Computed values

- single Os adatom on the Ta(110) surface: RPBE (remark: the same calculation in r2SCAN+rVV10 missed its lab check on barriers) adatom migration barrier for hopping in the most favorable direction 0.823 eV
- single Sn adatom on Si(100)-(2×1):Cl (1 Cl per Si dimer atom): PBEsol (remark: the same calculation in r2SCAN+rVV10 missed its lab check on barriers; the adatom is metastable, as it's lower once it enters or rearranges the surface) adatom migration barrier for hopping in the most favorable direction 0.967 eV, hopping diffusion barrier along the second easiest direction 1.008 eV
- a single Fe adatom on bare InAs(110): rev-vdW-DF2 (remark: the same calculation in r2SCAN+rVV10 missed its lab check on barriers; the adatom is metastable, as it's lower once it enters or rearranges the surface; it may sink or react before it hops; it lies within the top layers, so is no ordinary adatom; assumes that the spin changes freely along the path; functionals disagree on its spin) adatom migration barrier for hopping in the most favorable direction 0.360 eV, hopping diffusion barrier along the second easiest direction 1.188 eV
- W monomer on Al(111) with a quarter of the first-layer atoms replaced by Ti: RPBE (remark: not checked against measurements; the added element's arrangement is assumed) adatom migration barrier for hopping in the most favorable direction 0.989 eV, Ea for exchange with a surface atom 1.101 eV
- single P adatom on the Mo(100) surface: RPBE (remark: the same calculation in r2SCAN+rVV10 missed its lab check on barriers) adatom migration barrier for hopping in the most favorable direction 1.658 eV
- isolated Ta adatom on Rh(111) under 1.5% biaxial tensile strain: RPBE (remark: not checked against measurements) adatom migration barrier for hopping in the most favorable direction 0.385 eV
- a single Cu adatom on one layer of pseudomorphic Ru on W(110): RPBE (remark: not checked against measurements; the clean slab's structure differs between functionals; the added element's arrangement is assumed) adatom migration barrier for hopping in the most favorable direction 0.478 eV
- single Cu adatom on a coherently strained Ag bilayer on a substrate of Pt(111): RPBE (remark: not checked against measurements; the added element's arrangement is assumed) adatom migration barrier for hopping in the most favorable direction 0.026 eV
- a single P adatom on Cu(110): r2SCAN+rVV10 (remark: this method missed its lab check on barriers) adatom migration barrier for hopping in the most favorable direction 0.420 eV, hopping diffusion barrier along the second easiest direction 1.684 eV
- single Sb atom adsorbed on clean InP(110): r2SCAN+rVV10 (remark: this method missed its lab check on barriers; a lower route may have been missed) adatom migration barrier for hopping in the most favorable direction 0.435 eV